GGA-PBE predicts that NaHgAsS3 (Cc) (remark: doubtful) has a conventional-cell β of 113.0 degrees.
PBE+D3(BJ) gives AgInCl4 (C2/m, no. 12) (remark: doubtful) a conventional-cell β of 102.2 degrees and a ⟨d⟩ from the Ag site to its 4 NNs of 2.731 Å.